Calculated properties

interface between Si₀.₆Mg₀.₄O₁.₆ and gallium nitride by dielectric-dependent PBE0 (remark: a learned potential made the glass) → computed gate dielectric bandgap 8.004 eV
hexagonal lanthanum(0001)/orthorhombic ScAlN₂(010) [wurtzite (10-10)] contact by r²SCAN+rVV10 with HSE06 band edges (remark: this method failed a lab check: a barrier's change between two metals on one substrate) → electron injection barrier 1.31 eV, hole injection barrier 2.90 eV
tetragonal yttrium disilicide (103)/orthorhombic distrontium silicide (010) junction by r²SCAN+rVV10 (remark: this method failed a lab check: work of separation) → interface separation energy 1.48 J m-2
Al0.4375Ga0.5625As/AlAs on Al0.75Ga0.25As(001) by HSE06 + spin-orbit coupling → barrier height for electrons going from Al₀.₄₃₇₅Ga₀.₅₆₂₅As to AlAs -0.249 eV, barrier height for holes going from Al₀.₄₃₇₅Ga₀.₅₆₂₅As to AlAs 0.340 eV, computed band gap of Al₀.₄₃₇₅Ga₀.₅₆₂₅As 1.897 eV, computed band gap of AlAs 1.988 eV
β-TeO₃(10-11)/cubic ruthenium monosilicide (100) junction by r²SCAN+rVV10 with HSE06 band edges → barrier height for holes going from TeO₃ to RuSi -3.01 eV, barrier height for electrons going from RuSi to TeO₃ -0.56 eV
monolayer SnSe on Mg(10-10) by r²SCAN+rVV10 → unrelaxed work of separation W_sep 0.778 J m-2, interlayer distance 2.425 Å, WF of the contact 3.710 eV, ΔE_vac on adding the sheet 0.173 eV
dinickel silicide/Ga₂AsP(110) Schottky junction by r²SCAN with HSE06 band edges (remark: this method failed a lab check: a barrier's change between two contacts on one III–V crystal; this method failed a lab check: a barrier's change between two nitrides or other such compounds on Si or Ge) → electron injection barrier 0.96 eV, hole injection barrier 0.84 eV
cubic SiGe(110)/rhombohedral lanthanum aluminate (10-14) junction by r²SCAN+rVV10 with HSE06 band edges → barrier height for holes going from SiGe to LaAlO₃ 4.91 eV, barrier height for electrons going from LaAlO₃ to SiGe 0.67 eV
Mo₃Au/zirconia interface by r²SCAN (remark: a learned potential made the glass; this method failed a lab check: effective work function on HfO₂) → WF_eff 4.232 eV
zircon-structured hafnium silicate (100) with a lead(001) overlayer by r²SCAN+rVV10 (remark: this method failed a lab check: a work of adhesion's change between two substrates) → work of interfacial separation per unit area 0.41 J m-2, work of adhesion (limited to the metal's work of cohesion) 0.41 J m-2, equilibrium wetting angle θeq 96 deg
orthorhombic iridium monosilicide (101)/orthorhombic AlInN₂(010) [wurtzite (10-10)] junction by r²SCAN+rVV10 → minimum distance across the interface d_min 1.81 Å, interface dipole (ID) 1.47 eV
orthorhombic platinum silicide (011)/tetragonal thallium indium diselenide (110) junction by r²SCAN+rVV10 → minimum distance across the interface d_min 2.41 Å, interface dipole (ID) 1.42 eV
hafnium oxide (001) (baddeleyite type) with a niobium(110) overlayer by r²SCAN+rVV10 → interfacial distance 1.47 Å
Cd₀.₀₆₂₅Mg₀.₉₃₇₅Se₀.₉₃₇₅Te₀.₀₆₂₅/indium phosphide heterostructure (substrate: InP(110)) by HSE06 + spin-orbit coupling (remark: this method failed a lab check: barrier for electrons) → barrier height for electrons going from Cd₀.₀₆₂₅Mg₀.₉₃₇₅Se₀.₉₃₇₅Te₀.₀₆₂₅ to InP -0.646 eV
hexagonal PtSn(10-10)/trigonal nickel ditelluride (0001) junction by r²SCAN+rVV10 → interface separation energy 0.83 J m-2, minimum distance across the interface d_min 2.86 Å, work function difference (PtSn minus NiTe₂) -0.17 eV
TiO2-terminated cubic perovskite-structured barium titanate (001) with a rhodium(111) overlayer by r²SCAN+rVV10 (remark: this method failed a lab check: a work of adhesion's change between two substrates) → work of interfacial separation per unit area 1.96 J m-2, work of adhesion (limited to the metal's work of cohesion) 1.96 J m-2, equilibrium wetting angle θeq 105 deg
M′-fergusonite-structured yttrium tantalate (010) with a tin(100) overlayer by r²SCAN+rVV10 (remark: this method failed a lab check: a work of adhesion's change between two substrates) → work of interfacial separation per unit area 0.39 J m-2, work of adhesion (limited to the metal's work of cohesion) 0.39 J m-2, equilibrium wetting angle θeq 110 deg
Al_Ga at the Pt(311)/GaN(10-10) interface, at a coverage of 2.02 × 10¹⁴ atoms cm⁻² by r²SCAN (remark: an idealized interface; this method failed its lab check on Si and Ge) → dopant energy at the interface relative to that in bulk GaN -0.07 eV, change in n-type Schottky barrier height (doped − undoped) 0.03 eV
K(110) on ZrO2-ended BaZrO3(001) (cubic perovskite structure) by r²SCAN+rVV10 → interfacial distance 1.98 Å
beryllium sitting on aluminum or gallium sites where the AlAs layer meets the underlying GaAs(001), at a coverage of 1.56 × 10¹⁴ atoms cm⁻² by r²SCAN → ΔE (substituting for Ga in bulk GaAs, relative to the main interface site) -0.06 eV, energy with respect to the principal interfacial site when replacing Ga in the eighth atomic plane of GaAs -0.05 eV, relative energy for Ga-site substitution in the fourth GaAs atomic layer (main interface site = 0) 0.00 eV, site energy when replacing gallium in the second atomic layer of GaAs, with the main interface site taken as zero 0.06 eV, impurity energy on the Al sublattice in the first atomic plane of AlAs, referenced to the principal interfacial site 0.13 eV, ΔE (substituting for Al in bulk AlAs, relative to the main interface site) 0.34 eV
cubic zirconia(111) (distorted by relaxation)/hexagonal tungsten mononitride (0001) junction by r²SCAN+rVV10 (remark: it rests on a soft mode; an idealized interface; this method failed its lab check) → inverse interface capacitance 1/Ci (ions relaxed) -0.4 m²/F, static EOT adder with relaxed ions -0.1 Å
lanthanum scandate/PbTi₀.₇₅Hf₀.₂₅O₃ heterostructure (substrate: LaScO₃(001)) by a dielectric-dependent hybrid + spin-orbit coupling → barrier height for holes going from LaScO3 to PbTi0.75Hf0.25O3 -0.963 eV, computed band gap of LaScO₃ 6.168 eV, computed band gap of PbTi0.75Hf0.25O3 2.471 eV
cubic cobalt disilicide (111)/rhombohedral RbLuSe₂(10-14) junction by r²SCAN+rVV10 → minimum distance across the interface d_min 2.49 Å, interface dipole (ID) 1.82 eV
BiSc₀.₅Ga₀.₅O₃/barium stannate heterostructure (substrate: Sr₀.₅Pb₀.₅SnO₃(001)) by a dielectric-dependent hybrid + spin-orbit coupling → barrier height for holes going from BiSc0.5Ga0.5O3 to BaSnO3 0.813 eV, computed band gap of BiSc0.5Ga0.5O3 3.660 eV, computed band gap of BaSnO₃ 3.394 eV
orthorhombic AlInN₂(010) [wurtzite (10-10)]/hexagonal tungsten disulfide (0001) junction by r²SCAN+rVV10 with HSE06 band edges → barrier height for holes going from AlInN₂ to WS₂ -0.31 eV, barrier height for electrons going from WS₂ to AlInN₂ 0.71 eV
R-3 CaSnO3(0001) on Fm-3m NaCl(100) by r²SCAN+rVV10 with HSE06 band edges → barrier height for holes going from CaSnO₃ to NaCl 0.51 eV, barrier height for electrons going from NaCl to CaSnO₃ -1.37 eV
Ti₂CCl₂ contact to monolayer gallium(II) sulfide by r²SCAN+rVV10 with HSE06 band edges (remark: this method failed a lab check: a barrier's change between two contacts, against spectra) → electron injection barrier 1.044 eV, hole injection barrier 2.23 eV
hexagonal carbon(0001)/B1 magnesium oxide (100) junction by r²SCAN+rVV10 → minimum distance across the interface d_min 3.29 Å, interface dipole (ID) -0.34 eV
hexagonal yttrium disilicide (10-10)/γ-Sr₂GeSe₄(010) junction by r²SCAN+rVV10 → minimum distance across the interface d_min 2.67 Å, interface dipole (ID) 0.93 eV
niobium monoboride/AlGaAs₂(001) Schottky junction by r²SCAN → specific interfacial energy 1.55 J m-2
cubic calcium fluoride (111)/monolayer gallium selenide junction by r²SCAN+rVV10 (remark: this method missed its lab check) → out-of-plane static dielectric constant of the film material (bulk value) 7.05, bulk ε∞,zz of the film material (z along the film normal) 2.20
Cmc21 SrBi2Ta2O9(100) on I4mm BaSrTi2O6(110) [perovskite (100)] by r²SCAN+rVV10 with HSE06 band edges → barrier height for holes going from SrBi₂Ta₂O₉ to BaSrTi₂O₆ -0.07 eV, barrier height for electrons going from BaSrTi₂O₆ to SrBi₂Ta₂O₉ 0.36 eV